Simulation summary

crystal	symmetry	case	functional	computed band gap [eV]
FeNbSe4	P-6m2	+2.4% (0001) biaxial strain, out-of-plane dimension fixed	rev-vdW-DF2	0.0